Rb₃Ce(PO₄)₂ (space group P3̄m1); r2SCAN+U; separation of the two highest valence bands in the VBM spin channel 2.32 eV; ΔE to VB top of opposite spin 2.33 eV
TiCo2 (space group P63/mmc); r2SCAN meta-GGA; free-carrier plasma frequency 3.10 eV; RMS Fermi velocity 2.06 ×10⁵ m/s; product of resistivity and mean free path 12.5 ×10⁻¹⁶ Ω m²; ħω_p,min 2.93 eV; maximum plasma frequency 3.42 eV; ρ_0λ along the best axis 10.4 ×10⁻¹⁶ Ω m²
C₁₈H₁₆BNO₄ (space group Cc); r2SCAN+rVV10; C 2p orbital occupancy per atom 2.7; mean energy of the filled carbon 2p states measured from the valence band edge -5.22 eV; H 1s orbital occupancy per atom 0.7; mean energy of the filled hydrogen 1s states measured from the valence band edge -6.22 eV; B 2p orbital occupancy per atom 1.1; mean energy of the filled boron 2p states measured from the valence band edge -7.25 eV
Ca₅Ga₂P₆ (space group Pbam); r2SCAN shifted to the HSE06 gap; static index of refraction (electronic only) 3.00; electronic contribution to the dielectric constant 9.01; RI at 589 nm 3.53; Δn(λ → ∞) 0.204; optical anisotropy Δn (589 nm) 0.628; direct absorption onset at α = 1 μm⁻¹ 1.63 eV
Ba2NiRhO6 (space group Fm-3m); HSE06 hybrid DFT; largest magnitude of the magnetisation integrated over one Ni-centred atomic sphere 1.73 Bohr magnetons; largest magnitude of the magnetisation integrated over one Rh-centred atomic sphere 1.33 Bohr magnetons; largest magnitude of the magnetisation integrated over one O-centred atomic sphere 0.24 Bohr magnetons
Li₃Y₂BiSe₆ (space group C2/m); r2SCAN meta-GGA; mean atomic volume 23.6 Å^3/atom
Rb6AuI2Cl3 (space group C2/m); r2SCAN+rVV10; mean atomic volume 40.2 Å^3/atom
C12H14CoLiN10O2 (space group C2/c); r2SCAN+rVV10; Co 3d orbital occupancy per atom 7.6; mean energy of the filled cobalt 3d states measured from the valence band edge -1.71 eV; C 2p orbital occupancy per atom 2.6; mean energy of the filled carbon 2p states measured from the valence band edge -3.76 eV; O 2p orbital occupancy per atom 5.1; mean energy of the filled oxygen 2p states measured from the valence band edge -3.32 eV